Calculated properties

[HSE06] diplatinum silicide (P31m, No. 157), Pb substituting for Si (PbSi) (site 1 of 2), sublattice concentration 1/9: energy of substitution = 3.31 eV
[HSE06] Y6In2CO (Fm-3m, No. 225), neutral In-on-Y antisite (InY), 30-site supercell, all Δμ = 0 relative to the elemental phases (remark: doubtful: it includes the strain energy of another functional's geometry): formation enthalpy = 1.70 eV
[r2SCAN] Y2Pt4InAl (P-3m1, No. 164): lattice constant a = 4.430 Å, cell length c = 9.153 Å, crystallographic density Dx = 11.74 g/cc, average distance from each atom to its closest neighbor = 2.746 Å, shortest interatomic contact = 2.661 Å
[r2SCAN] Pb6S5Se (P-3m1, No. 164): calculated largest Eg near the Fermi energy = 0.679 eV, calculated energy gap between occupied and unoccupied states = 0.679 eV
[r2SCAN] Ga6PAs5 (Cm, No. 8): volume per atom = 22.3 Å³ per atom
[HSE12] InAl4As3Sb2 (Cm, No. 8): calculated bandgap = 2.00 eV
[EAM (force field)] AuAg2(100) slab (Immm, No. 71), 7.1 Å thick film: surface energy σ = 1.14 J m-2
[r2SCAN+D3(BJ)-ATM] HfTi4S4Se6 (P3m1, No. 156), Sb substituting for Ti (SbTi) (site 2 of 4), dopant: Sb, 25%: D(E) averaged from about 0.4 eV below to about 0.4 eV above EF = 0.333 states/eV per atom
[PBEsol] YRh4Ga2Al (R-3m, No. 166) (remark: without LO-TO splitting): ω_max(Γ) = 362 cm^-1
[PET-OMat-S (machine-learned potential)] MnFe7B8 (Cm, No. 8): transverse sound velocity vt of the polycrystalline aggregate = 4.618 km s⁻¹, Debye temperature ΘD from the average sound velocity = 762.6 K
[PBEsol] Al2C (P63/mmc, No. 194), Pb substituting for Al (PbAl), sublattice concentration 1/36: D(E) averaged from about 0.4 eV below to about 0.4 eV above EF = 0.121 states/eV per atom
[LDA] cadmium iodide (P-3m1, No. 164), isolated sheet, 2 monolayers: cleavage energy Ecl = 0.12 J m-2
[rVV10] zirconium trisulfide (P21/m, No. 11), Al substituting for S (AlS) (site 2 of 3), sublattice concentration 1/36: lattice constant a = 5.184 Å, b-axis length = 3.658 Å, cell length c = 9.004 Å, mean separation between the doped site and its nearest neighbour (NN) = 2.188 Å, relative change in volume per atom = -0.567 %
[r2SCAN+rVV10] RhNiZn2 (P4/mmm, No. 123), neutral Ni-on-Zn antisite (NiZn), 32-site supercell, all Δμ = 0 relative to the elemental phases: formation enthalpy = 1.15 eV
[r2SCAN] RuCuO4(001) slab (P21/c, No. 14), 10.3 Å thick film: calculated bandgap = 0.00 eV
[PBEsol] Ru3Ir2NiAl2(110) slab (P4/mmm, No. 123), 7.7 Å thick film: surface energy σ = 2.81 J m-2